Calculated properties

Q: What does r2SCAN with a full core hole give for a hydroxyl's O at interstitial H (charge +1) in amorphous InGaZnO_x (In/Ga/Zn molar ratio 2/1/2) (remark: such values missed their lab check; a learned potential made the glass; some sites aren't minima in HSE06; some sites include a lasting rearrangement of the glass)?
A: The shift of the onset of the O K-edge absorption (relative to the same atom without the defect, mean over the 6 sites where it's bonded to 2 In and 1 Zn) is 1.90 eV, the shift of the onset of the O K-edge absorption (relative to the same atom without the defect, mean over the 4 sites where it's bonded to 1 In and 1 Zn) is 1.56 eV, the shift of the onset of the O K-edge absorption (relative to the same atom without the defect, mean over the 4 sites where it's bonded to 1 In and 2 Zn) is 2.02 eV, the shift of the centroid of the O K-edge absorption (relative to the same atom without the defect, mean over 28 sites) is 1.00 eV, the shift of the centroid of the O K-edge absorption (relative to the same atom without the defect, lowest of 28 sites) is 0.58 eV and the shift of the centroid of the O K-edge absorption (relative to the same atom without the defect, highest of 28 sites) is 1.50 eV.

Task: estimate the optB88-vdW//rev-vdW-DF2 result for the reaction HCOOH* → CHOH* + O* on Ir(111) precovered with 7.8 CO per nm² (1.03 nm² cell) (remark: the same calculation in rev-vdW-DF2 missed its lab check on clean surfaces' barriers; the barrier may be too high, as the path starts above the reactants' lowest state; the layer rearranges into a higher form than its reference, and a lower one may exist).
Answer: activation barrier from the adsorbed reactant 1.52 eV, energy of the transition state relative to the gas-phase reactant 0.97 eV and energy of the transition state less that on the clean surface, both relative to the gas 0.80 eV

Q: What does r2SCAN+rVV10 give for the reaction Cu* + Cl* + HNMe2(g) → Cu(NMe2)* + HCl(g) at a top Cu atom (originally bonded to 3 Cl) on CuCl surface with (110) orientation (1.60 nm² slab cell) (remark: not checked against measurements; the whole slab distorted, so it may not be the real surface)?
A: The reaction energy of the ligand's uptake is 0.88 eV.

Q: What does rev-vdW-DF2 give for the band of the symmetric N-C stretch of CH3 bonded to N (one mode per cell) at the reacting site after the step SiMe3(NMe2) → SiMe3* + NMe2* on adsorbate-free Ag(111) (1.2 nm² per periodic cell) (remark: the product may have lower forms)?
A: The mean length of the stretching bonds is 1.461 Å.

Q: What does LAK on r2SCAN geometries give for an O atom (of a hydroxyl; neighbours In at 2.26 Å (which has 6 O), In at 2.38 Å (6 O), In at 2.46 Å (6 O); H at 0.970 Å; 0.97 Å from the defect) at interstitial H (charge -1; as a hydroxyl; nearest metals In at 2.5 Å, In at 2.5 Å, In at 2.6 Å, In at 2.9 Å and In at 2.9 Å) in amorphous In-Zn oxide (In:Zn = 5:1) (remark: such values missed their lab check; a learned potential made the glass; the structure isn't a minimum in HSE06; it may ionize in a larger cell; metals trap two of the electrons, and in HSE06 such forms are almost never as stable as charge +1; includes a lasting rearrangement of the glass)?
A: The quadrupole coupling C_Q of ¹⁷O is -5.72 MHz and the field-gradient asymmetry η is 0.29.

Q: What does HSE06 (partly with r2SCAN force constants) + T-matrix and Boltzmann transport give for Y substituting for In (Y_In) in bixbyite indium sesquioxide (space group No. 206) (indium site of C2 point symmetry, charge q = +2, scattering from mobile carriers omitted, [defect] = 1 × 10²⁶ m⁻³) (remark: the same calculation in r2SCAN missed its lab check on dopants that give free carriers; the defect's scattering is probably a little low)?
A: The lattice thermal conductivity at 300 K (free paths limited by boundaries to 20 nm) is 3.39 W/(m K), the lattice thermal conductivity at 300 K (free paths limited by boundaries to 100 nm) is 5.41 W/(m K) and the lattice thermal conductivity at 300 K (free paths limited by boundaries to 1000 nm) is 8.90 W/(m K).

Q: What does transition-state theory on r2SCAN+rVV10 give for the isolated Mo adatom on Au(111) at an A step (square microfacet) (remark: this method missed its lab check on barriers; the adatom is metastable, as it's lower once it enters or rearranges the surface; the prefactor is assumed, and may be tenfold off; only a scale, as the barrier is under 3 kT)?
A: The rate per path of descending the step by exchange (25 °C) is 4.7e+11 s⁻¹, the rate per path of descending the step by exchange (100 °C) is 5.8e+11 s⁻¹, the rate per path of descending the step by exchange (250 °C) is 7.3e+11 s⁻¹ and the rate per path of descending the step by exchange (400 °C) is 8.4e+11 s⁻¹.

Task: estimate the LAK on r2SCAN geometries result for a Zn atom (bonded to 4 O; 3.86 Å from the defect) at an O vacancy (charge +2; the missing O was bonded to 4 Zn; nearest metals Zn at 1.9 Å, Zn at 2.0 Å, Zn at 2.1 Å, Zn at 2.9 Å and Zn at 3.3 Å) in amorphous In-Zn-O with In:Zn = 1:5 (remark: such values missed their lab check; a learned potential made the glass).
Answer: quadrupole coupling C_Q of ⁶⁷Zn 24.5 MHz

Task: estimate the LAK on r2SCAN geometries result for a Ga atom (bonded to 4 O; 3.50 Å from the defect) at an O vacancy (charge 0; the missing O was bonded to 1 Ga and 2 Zn; nearest metals Ga at 1.4 Å, Zn at 1.5 Å, Zn at 1.8 Å, Ga at 3.3 Å and Ga at 3.4 Å) in amorphous Ga-Zn-O with Ga:Zn = 1:1 (remark: such values missed their lab check; a learned potential made the glass).
Answer: quadrupole coupling C_Q of ⁷¹Ga 26.3 MHz

Task: estimate the PBE0-D3(BJ)/SMD//B3LYP-D4 result for the aqueous cleavage of the B-O bond of B(OH)2-OSi(OH)3 (a cluster model of borosilicate glass) by water (2 further explicit waters, in pure water, associative path) (remark: this method missed its lab check; the change with temperature is unreliable).
Answer: log10 of the Eyring rate per bond in s⁻¹ (80 °C, in pure water) 1.6 and log10 of the Eyring rate per bond in s⁻¹ (160 °C, in pure water) 1.8

Q: What does LAK on r2SCAN geometries give for a Ga atom (bonded to 4 O at 1.82 to 1.88 Å) (the higher in coupling of 2 such) in amorphous Ga-Zn-O with Ga:Zn = 5:1 (undefected host, quenched structure no. 5) (remark: such values missed their lab check; a learned potential made the glass)?
A: The quadrupole coupling C_Q of ⁷¹Ga is 9.9 MHz.

Q: What does r2SCAN+rVV10 with HSE06 band edges give for Te on S's site in stibnite Sb2S3 (space group Pnma) (on the 4c site with 3 Sb neighbours at a mean 2.63 Å, in the growth that favours it most, with chemical potentials relative to the elements of -0.22 eV for Te and -0.53 eV for S) (remark: a lower state may be missing; not checked against measurements)?
A: The formation energy with Fermi level at valence band top (charge +2) is -0.66 eV, the formation energy with Fermi level at valence band top (charge 0) is 0.29 eV, the formation energy with Fermi level at valence band top (charge -2) is 3.35 eV and the formation energy with Fermi level in mid gap is 0.29 eV.

Task: estimate the HSE06 ΔSCF result for a Si atom (bonded to 1 H at 1.74 Å and 4 C at 1.89 to 1.97 Å; bonded to the added H; 3.7 Å into the 4H-SiC from the interface) at interstitial H (charge -1; 3.7 Å into the 4H-SiC from the interface) in a stack of nitrided SiO2 on 4H-SiC(11-20) (remark: atoms' shifts narrowly missed their lab check; one small model of the interface; the frozen core made Si's shifts 12% too large in test molecules).
Answer: core-level Si 2p binding-energy shift (relative to the same atom without the defect) -0.64 eV

Q: What does r2SCAN-D4//ωB97X-D3(BJ) give for the gas-phase dissociative electron attachment e⁻ + SeMe(OSiMe3) → Se(OSiMe3)⁻ + CH3 (remark: not checked against measurements)?
A: The thermochemical threshold energy at 0 K is 0.43 eV.

Task: estimate the r2SCAN+rVV10 result for the band of the C-C stretch of CH3 bonded to C (mixed with the rock of CH3 bonded to C; antisymmetric N-C stretch of CH2 bonded to C and N; the 3rd highest in wavenumber of 3 such; one mode per cell) at the reacting site after the step O-H* + SiMe3(NEt2) → O-SiMe2(NEt2)* + CH4 on α-cristobalite SiO2(101) with 4.9 single silanols per nm² (1.6 nm² cell) (remark: the product may have lower forms).
Answer: mean length of the stretching bonds 1.522 Å, Cartesian force constant between the bond's two atoms (along the bond) 18.2 eV/Å² and share of the named motion in the band 31 %

Task: estimate the PBEsol on HSE06 geometries result for vanadium in an interstitial position in germanium-I (at the measured lattice, charge +1, spin 2, about Td symmetry, nucleus: Ge with 4 Ge at 2.45 Å, 4.71 Å from the atom with the most spin, mean of 12 alike) (remark: not a gapped ground state in this method; the isotropic part lacks core polarization).
Answer: isotropic ⁷³Ge hyperfine coupling a -2.47 MHz and axial ⁷³Ge hyperfine coupling b (A∥ = a + 2b) 0.05 MHz

Q: What does PBE0-D3(BJ)//ωB97X-D3(BJ) give for the gas-phase ligand-exchange reaction WO(CH3)Cl3 + Al(CH3)3 → WO(CH3)2Cl2 + Al(CH3)2Cl (remark: not checked against measurements)?
A: The reaction enthalpy at 298 K is -56.5 kJ/mol.

Task: estimate the r2SCAN+rVV10 result for perovskite CaTiO3:Na,Ta (4 Na_Ca + 4 Ta_Ti per 8 f.u.) (space group P1, single quasi-random configuration, relaxed stress-free cell, referred to pseudocubic axes a ≤ b ≤ c) (remark: not checked against measurements; the perovskite cell's tilts and polarity may come from its cation order).
Answer: mean bond angle at the anions that join octahedra 154.6 degrees and largest deviation of a cell angle from 90° 1.0 degrees

Task: estimate the r2SCAN+rVV10 result for Sn substituting for Te (Sn_Te) in ordered Mg0.75Cd0.25Te (space group No. 215) (ordered phase of the alloy).
Answer: distance from the Sn atom to its nearest neighbour, Te (charge +4) 2.97 Å, displacement of the Sn atom from the lattice site (charge +4) 2.10 Å, distance from the Sn atom to its nearest neighbour, Cd (charge +2) 2.83 Å and displacement of the Sn atom from the lattice site (charge +2) 2.00 Å

Q: What does LAK on r2SCAN geometries give for a Ga atom (bonded to 5 O; 3.46 Å from the defect) at an O vacancy with one H 2.4 Å away (charge -1; as H on metal; the missing O was bonded to 1 In, 1 Ga and 2 Zn; the metals nearest to the vacant site are In at 1.7 Å, In at 1.9 Å, Ga at 2.5 Å, In at 2.5 Å and In at 3.4 Å) in amorphous In-Ga-Zn oxide (In:Ga:Zn = 3:2:1) (remark: such values missed their lab check; a learned potential made the glass; it may ionize in a larger cell; metals trap two of the electrons, and in HSE06 such forms are almost never as stable as charge +1)?
A: The quadrupole coupling C_Q of ⁷¹Ga is 14.0 MHz.

Task: estimate the LAK on r2SCAN geometries result for an O atom (bonded to 1 In and 2 Ga at 1.85 to 2.11 Å) (the lower in coupling of 2 such) in amorphous In-Ga-O with In:Ga = 1:2 (undefected host, quenched structure no. 5) (remark: such values missed their lab check; a learned potential made the glass).
Answer: quadrupole coupling C_Q of ¹⁷O 5.11 MHz

Q: What does r2SCAN+rVV10 give for the reaction H2 → H* + H* (dissociative adsorption) on adsorbate-free Re(0001) (in-plane supercell area 1.05 nm²) (remark: this method missed its lab check on barriers)?
A: The activation barrier (from the adsorbed state) is 0.06 eV, the transition-state energy (relative to the separated reactants) is -0.53 eV and the reverse barrier is 1.18 eV.

Task: estimate the HSE06-D3(BJ)//r2SCAN+rVV10 result for the reaction N-AlH2(NMe3)* + NH3 → N-AlH(NH2)(NMe3)* + H2 (co-reactant's ligand exchange; following N-H* + AlH3(NMe3) → N-AlH2(NMe3)* + H2; the grafted Al is bonded to one N and two NH2 of the surface) on AlN(10-10) passivated with one NH2 group per top-layer Al and one H atom per top-layer N (A_cell = 0.93 nm²).
Answer: theoretical gap of the thin slab with its surface states (before the step) 4.59 eV, highest occupied level of the slab (before the step, relative to vacuum) -5.28 eV and lowest unoccupied level of the slab (before the step, relative to vacuum) -0.69 eV

Q: What does GGA-PBEsol give for SnCu3 (space group No. 59) (D0a, b < c < a, uniaxial tension along [001], other stresses relaxed) (remark: not checked against measurements)?
A: The engineering tensile strain at the peak stress is 15 %.